First-principles data

Sc2InYN4 [R3m] was studied in PBEsol, where its calculated smallest direct gap equals 1.493 eV.